1. substitutional Zn on an Si site near the amorphous SiO2/amorphous InGaZnO4 interface, 1.1 Å into the amorphous SiO2 from interface 1, at a site bonded to 4 O: TASK (remark: one site in one model; includes a wider rearrangement of the stack; involves a charge at which the stack's own anions bond to each other; not converged with the cell's size; the same calculation in HSE06 missed its lab check) thermodynamic charge-state transition energy (+1/0) measured from the valence band top of amorphous InGaZnO4 0.24 eV, thermodynamic charge-state transition energy (0/-2) measured from the valence band top of amorphous InGaZnO4 0.03 eV